First-principles data

- ordered Hg0.5Cd0.5In [#123], (113)-oriented surface: r2SCAN meta-GGA (remark: perhaps lowered by a distortion) surface energy σ 0.32 J m-2